Simulation summary

BeZn3S3Se (P3m1, trigonal), (11-20) surface plane, 5.6 Å film by PET-OMat-S (machine-learned potential) => specific surface energy 0.31 J/m^2
La2CdSnO6 (P21/c), (001) surface, 9.0 Å film by PBE (remark: doubtful: it includes the strain energy of another functional's geometry) => specific surface energy 0.87 J/m^2
PtNiSi2 (Pmn21, orthorhombic), (1 0 0) surface plane, 3.5 Å film by PBEsol => specific surface energy 1.67 J/m^2
Al4C2Si (R-3m, rhombohedral), (11-20) surface plane, 5.3 Å film by vdW-DF-cx (remark: doubtful: it includes the strain energy of another functional's geometry) => specific surface energy 1.60 J/m^2
aluminum (Al), (1 1 0) surface plane, 17.0 Å film by PBEsol+D3(BJ) (remark: doubtful: it includes the strain energy of another functional's geometry) => specific surface energy 1.64 J/m^2; vs measured: Al (fcc, Fm-3m): mean surface energy 1.169 J/m² (polycrystal, ultrasonic measurement)
LaNi2P2 (I4/mmm, tetragonal), (1 0 0) surface plane, 6.0 Å film by LDA (remark: doubtful: it includes the strain energy of another functional's geometry) => specific surface energy 1.65 J/m^2
niobium nitride (NbN) (I41md, tetragonal), (1 1 0) surface plane, 4.1 Å film by r2SCAN => specific surface energy 2.84 J/m^2
Zr2TiNbN4 (C2/m, monoclinic), (0 1 0) surface plane, 6.3 Å film by PET-MAD-S 1.6 (machine-learned potential) => specific surface energy 2.67 J/m^2
MoPb2 (P6422), (0001) surface, 12.6 Å film by r2SCAN+rVV10 (remark: doubtful: it includes the strain energy of another functional's geometry) => specific surface energy 0.87 J/m^2
Nb2MoCN2 (P-6m2, hexagonal), (11-20) surface plane, 5.9 Å film by r2SCAN (remark: doubtful: it includes the strain energy of another functional's geometry) => specific surface energy 2.81 J/m^2
TiMo3N2 (Imm2, orthorhombic), (1 0 0) surface plane, 4.2 Å film by SevenNet-0 (machine-learned potential) => specific surface energy 1.76 J/m^2
α-cristobalite silica, (0 0 1) surface plane, 8.8 Å film by PBE+D3 (remark: doubtful: it includes the strain energy of another functional's geometry) => specific surface energy 2.04 J/m^2; vs measured: SiO2 (amorphous): mean surface energy 0.27 J/m² (surface enthalpy)
CoFe (Cmmm), (010) surface, 8.0 Å film by EAM (force field) => specific surface energy 1.78 J/m^2
PbTi3 (P63/mmc, hexagonal), (0001) surface plane, 7.0 Å film by rSCAN (remark: doubtful: it includes the strain energy of another functional's geometry) => specific surface energy 1.52 J/m^2
ScInN2 (P4/mmm), (110) surface, 6.9 Å film by PET-MAD-S 1.6 (machine-learned potential) => specific surface energy 1.13 J/m^2
ordered Zr0.5Ti0.5Si (P21/m, monoclinic), (0 1 0) surface plane, 7.4 Å film by PW91 (remark: doubtful: it includes the strain energy of another functional's geometry) => specific surface energy 1.79 J/m^2
epsilon-Au3In, (1 0 0) surface plane, 9.4 Å film by PBEsol (remark: doubtful: it includes the strain energy of another functional's geometry) => specific surface energy 0.81 J/m^2
Tl3AsSe2S (Cm, monoclinic), (0 1 0) surface plane, 4.8 Å film by PBE (remark: doubtful: it includes the strain energy of another functional's geometry) => specific surface energy 0.13 J/m^2
rhodium metal (Rh), (0 0 1) surface plane, 20.9 Å film by PET-MAD-S 1.6 (machine-learned potential) => specific surface energy 2.61 J/m^2
MnFe2 (Cmmm, orthorhombic), (0 1 0) surface plane, 8.0 Å film by MEAM (force field) => specific surface energy 2.06 J/m^2
Mn2NiSi (I-4m2, tetragonal), (1 0 0) surface plane, 5.4 Å film by PBEsol => specific surface energy 2.73 J/m^2
LaCuNCl (R3m, rhombohedral), (11-20) surface plane, 8.0 Å film by PBE => specific surface energy 0.51 J/m^2
magnesium oxide (MgO), (1 1 0) surface plane, 10.5 Å film by PET-OMAD-S+D3(BJ) (machine-learned potential) => specific surface energy 2.90 J/m^2; vs measured: MgO (Fm-3m): mean surface energy 1 J/m² (298 K, in vacuum or inert gas)
Ta2VC3 (I4/mmm, tetragonal), (1 1 0) surface plane, 8.7 Å film by PET-OMat-S (machine-learned potential) => specific surface energy 1.13 J/m^2
Ru2PtCoAl2 (P4mm), (110) surface, 6.2 Å film by PET-OMat-S (machine-learned potential) => specific surface energy 1.86 J/m^2
HgZnBiBr (P3m1, trigonal), (11-20) surface plane, 9.4 Å film by PBE+D3(BJ) (remark: doubtful: it includes the strain energy of another functional's geometry) => specific surface energy 0.18 J/m^2
purple plague (Al2Au) (Fm-3m, cubic), (1 1 1) surface plane, 13.9 Å film by EAM (force field) => specific surface energy 0.70 J/m^2
ordered Cd0.5Zn0.5S (P3m1, trigonal), (11-20) surface plane, 6.0 Å film by PET-MAD-S 1.6 (machine-learned potential) => specific surface energy 0.44 J/m^2
β-Ge3N4 (P63/m), (0001) surface, 6.2 Å film by PBEsol => specific surface energy 2.08 J/m^2
Hf3CN2 (Immm), (010) surface, 4.6 Å film by PBEsol (remark: doubtful: it includes the strain energy of another functional's geometry) => specific surface energy 2.06 J/m^2
ferruccite (NaBF4) (Cmcm), (001) surface, 10.3 Å film by CHGNet 0.3.0+D3(BJ) (machine-learned potential) => specific surface energy 0.25 J/m^2
NbIrSi (Pnma, orthorhombic), (0 0 1) surface plane, 14.5 Å film by PBEsol => specific surface energy 3.15 J/m^2